DFT results

Compound & Space group & Case & Theory & Remark & Result \\
\hline
a free-standing (101) film of 6 cation layers cut from rutile (P42/mnm) TiO2 & - & 2×1 cell, with 2 HF taken up on each face per 50 Å² cell & one-shot HSE06 on r2SCAN+rVV10 orbitals and geometries & not checked against measurements & surface energy (mean of both faces, relative to the crystal and free HF at 0 K) -0.02 J/m²; energy change from the bare film (per HF taken up, negative if favorable) -1.756 eV \\
free-standing (011) slab of nonpolar orthorhombic (Pbcn) HfO$_2$ with 7 cation layers & - & indices defined for lattice constants 4.9, 5.7, 5.2 Å, nothing adsorbed & PBEsol on r2SCAN+rVV10 geometries & not checked against measurements & surface energy (mean of both faces) 1.69 J/m²; energy relative to the bulk monoclinic (P21/c) phase 703.2 meV per cation; energy of the crystal that it was cut from relative to the bulk monoclinic (P21/c) phase 133.1 meV per cation; magnitude of the difference between its faces' vacuum levels 0.00 eV \\
free-standing Hf$_{0.5}$Zr$_{0.5}$O$_2$ slab (parent phase: polar orthorhombic Pca21, orientation: (110), cation layers: 8) & - & spontaneous polarization along c, Hf/Zr/Hf/Zr plane sequence, top and bottom surfaces each with 3 NH$_3$ added per 37 Å² & PBEsol on r2SCAN+rVV10 geometries & not checked against measurements & surface energy (mean of both faces, relative to the crystal and free NH3 at 0 K) 0.19 J/m²; energy relative to the bulk monoclinic (P21/c) phase and free NH3 at 0 K 109.6 meV per cation; energy of the crystal that it was cut from relative to the bulk monoclinic (P21/c) phase 55.8 meV per cation; energy change from the bare film (per NH3 taken up, negative if favorable) -1.075 eV \\
unsupported w-GaN(10-10) film (P6_3mc, 6 cation layers) & - & -2% equibiaxial strain, adsorbate-free & LDA on r2SCAN+rVV10 geometries & not checked against measurements & surface energy (mean of both faces, relative to the equally strained crystal) 2.06 J/m²; energy relative to the bulk wurtzite (P63mc) phase without strain 343.0 meV per cation; energy of the equally strained crystal that it was cut from relative to the bulk wurtzite (P63mc) phase without strain 3.1 meV per cation; magnitude of the difference between its faces' vacuum levels 0.00 eV \\
free-standing (01-12)-cut membrane of corundum-structured Al$_2$O$_3$ (R-3c) comprising 8 cationic layers & - & Miller indices referred to a 4.8 × 4.8 × 13.0 Å cell, under +2% biaxial strain, clean surfaces & one-shot HSE06 on r2SCAN+rVV10 orbitals and geometries & not checked against measurements & surface energy (mean of both faces, relative to the equally strained crystal) 1.76 J/m²; energy relative to the bulk α (corundum, R-3c) phase without strain 369.1 meV per cation; energy of the equally strained crystal that it was cut from relative to the bulk α (corundum, R-3c) phase without strain 21.7 meV per cation \\
a free-standing (210) film of 16 cation layers cut from rock salt (Fm-3m) MgO & - & 2×1 cell, with 2 H2O taken up on each face per 39 Å² cell & PBEsol on r2SCAN+rVV10 geometries & the same calculation in r2SCAN+rVV10 missed its lab check & surface energy (mean of both faces, relative to the crystal and free H2O at 0 K) 0.26 J/m²; energy change from the bare film (per H2O taken up, negative if favorable) -1.825 eV \\
a free-standing (001) film of 6 cation layers cut from tetragonal (P42/nmc) ZrO2 & - & indexed on a 3.6 × 3.6 × 5.2 Å cell, with 2 NH3 taken up on each face per 26 Å² cell & PBEsol on r2SCAN+rVV10 geometries & not checked against measurements; it may have no barrier to the lower form; only metastable & surface energy (mean of both faces, relative to the crystal and free NH3 at 0 K) 0.35 J/m²; energy relative to the bulk monoclinic (P21/c) phase and free NH3 at 0 K 173.3 meV per cation; energy change from the bare film (per NH3 taken up, negative if favorable) -0.808 eV \\
CoSi & P2$_1$3, #198 & (3 1 0)-oriented surface, outer planes as cut: Co/Si/Si/Co at depths of 0.0/0.1/0.3/0.5 Å & r2SCAN+rVV10//rev-vdW-DF2 & not checked against measurements & surface energy 2.43 J/m² \\
freestanding GeO$_2$ thin film with (100) surfaces and 6 cation layers derived from the orthorhombic α-PbO$_2$-type structure (Pbcn) & - & indices defined for lattice constants 4.3, 5.3, 4.8 Å, nothing adsorbed & LDA on r2SCAN+rVV10 geometries & not checked against measurements & surface energy (mean of both faces) 1.92 J/m²; energy relative to the bulk rutile (P42/mnm) phase 598.0 meV per cation; energy of the crystal that it was cut from relative to the bulk rutile (P42/mnm) phase 91.3 meV per cation; magnitude of the difference between its faces' vacuum levels 0.01 eV \\
unsupported w-AlN(11-20) film (P6_3mc, 10 cation layers) & - & in-plane cell optimized, areas taken as A$_0$ (as cut), no surface passivation & r2SCAN on r2SCAN+rVV10 geometries & not checked against measurements & surface energy (mean of both faces) 2.54 J/m²; energy relative to the bulk wurtzite (P63mc) phase 422.9 meV per cation; magnitude of the difference between its faces' vacuum levels 0.00 eV \\
free-standing (01-12)-cut membrane of corundum-structured Ga$_2$O$_3$ (R-3c) comprising 4 cationic layers & - & indices defined for lattice constants 5.0, 5.0, 13.4 Å, nothing adsorbed & PBEsol on r2SCAN+rVV10 geometries & not checked against measurements & surface energy (mean of both faces) 1.36 J/m²; energy relative to the bulk β (C2/m) phase 588.2 meV per cation; energy of the crystal that it was cut from relative to the bulk β (C2/m) phase 24.7 meV per cation; magnitude of the difference between its faces' vacuum levels 0.00 eV \\
freestanding SnO$_2$ thin film with (100) surfaces and 6 cation layers derived from the orthorhombic α-PbO$_2$-type structure (Pbcn) & - & indices defined for lattice constants 4.7, 5.7, 5.2 Å, nothing adsorbed & one-shot HSE06 on r2SCAN+rVV10 orbitals and geometries & not checked against measurements & surface energy (mean of both faces) 1.80 J/m²; energy relative to the bulk rutile (P42/mnm) phase 620.3 meV per cation; energy of the crystal that it was cut from relative to the bulk rutile (P42/mnm) phase 59.5 meV per cation \\
Ta & Im-3m, #229 & (6 5 -1) face, unreconstructed (110) vicinal & r2SCAN+rVV10 on rescaled PBEsol geometries & not checked against measurements; run without spin, though a magnetic state lies lower & surface energy 2.98 J/m² \\
WAl5 & P6322 & (0001) surface, outer planes as cut: Al3/Al2W/Al3/Al2W at depths of 0.0/2.2/4.4/6.6 Å & RPBE//rev-vdW-DF2 & not checked against measurements & surface energy (at mid-range chemical potentials) 1.12 J/m² \\
Mo$_5$Si$_3$ & I4/mcm, #140 & (1 0 1)-oriented surface, outer planes as cut: Si/Mo/MoSi/Mo at depths of 0.0/0.3/0.4/0.5 Å, axes: 9.7 × 9.7 × 4.9 Å & RPBE//rev-vdW-DF2 & not checked against measurements & surface energy (at mid-range chemical potentials) 2.15 J/m² \\
CuAl & C2/m, #12 & (1 1 1)-oriented surface, outer planes as cut: Al2/Cu2/Al2/Cu at depths of 0.0/0.4/0.7/1.5 Å, axes: 12.1 × 4.1 × 6.9 Å & r2SCAN+rVV10//rev-vdW-DF2 & not checked against measurements & surface energy (at mid-range chemical potentials) 1.71 J/m² \\